{"formula": "Sc₂CuGe", "sg": "#11", "xc": "DFT-r2SCAN", "theoretical density [g cm⁻³]": 5.10, "energy above the convex hull of competing phases [meV per atom]": 67, "cohesive energy Ec [eV atom⁻¹]": 4.58, "density of states at the Fermi energy [per eV per atom]": 0.60}
{"formula": "V₄Mo₂O₁₃", "sg": "#1", "xc": "r2SCAN+U", "theoretical density [g cm⁻³]": 4.25}
{"formula": "RbZnScTe₃", "sg": "#63", "xc": "r2SCAN+rVV10", "theoretical density [g cm⁻³]": 5.02, "energy above the convex hull of competing phases [meV per atom]": -12, "cohesive energy Ec [eV atom⁻¹]": 3.53}
{"formula": "Na₂CdSnS₄", "sg": "#82", "xc": "DFT-r2SCAN", "theoretical density [g cm⁻³]": 3.16, "energy above the convex hull of competing phases [meV per atom]": 28, "cohesive energy Ec [eV atom⁻¹]": 3.23}
{"formula": "LiNi₂Cu₃", "sg": "#99", "xc": "r2SCAN+rVV10", "theoretical density [g cm⁻³]": 7.92, "energy above the convex hull of competing phases [meV per atom]": 36, "cohesive energy Ec [eV atom⁻¹]": 3.94, "density of states at the Fermi energy [per eV per atom]": 0.56}
{"formula": "magnesium metavanadate", "sg": "#2", "xc": "DFT-r2SCAN", "theoretical density [g cm⁻³]": 3.66, "energy above the convex hull of competing phases [meV per atom]": 17, "cohesive energy Ec [eV atom⁻¹]": 5.78}
{"formula": "RhHf7Ti16O48", "sg": "P1", "xc": "DFT-r2SCAN", "theoretical density [g cm⁻³]": 5.84, "energy above the convex hull of competing phases [meV per atom]": 51, "cohesive energy Ec [eV atom⁻¹]": 6.94}
{"formula": "GaV₂O₆", "sg": "#8", "xc": "r2SCAN+U", "theoretical density [g cm⁻³]": 3.97, "energy above the convex hull of competing phases [meV per atom]": 77}
{"formula": "CdGa₂SnAs₄", "sg": "#121", "xc": "r2SCAN+rVV10", "theoretical density [g cm⁻³]": 5.54, "energy above the convex hull of competing phases [meV per atom]": 24, "cohesive energy Ec [eV atom⁻¹]": 3.17}
{"formula": "bismuthyl nitrate", "sg": "#39", "xc": "DFT-r2SCAN", "theoretical density [g cm⁻³]": 5.82, "energy above the convex hull of competing phases [meV per atom]": 34, "cohesive energy Ec [eV atom⁻¹]": 3.78, "expt.": "BiO(NO3) (phase not stated): density = 4.93 g/cm³ (298 K)"}
{"formula": "LaAg", "sg": "Pnma", "xc": "DFT-r2SCAN", "theoretical density [g cm⁻³]": 7.15, "energy above the convex hull of competing phases [meV per atom]": -28, "cohesive energy Ec [eV atom⁻¹]": 3.67, "density of states at the Fermi energy [per eV per atom]": 0.62}
{"formula": "Li₄Ba₃Sn₈", "sg": "#12", "xc": "r2SCAN+rVV10", "theoretical density [g cm⁻³]": 5.50, "energy above the convex hull of competing phases [meV per atom]": -10, "cohesive energy Ec [eV atom⁻¹]": 3.34, "density of states at the Fermi energy [per eV per atom]": 0.14}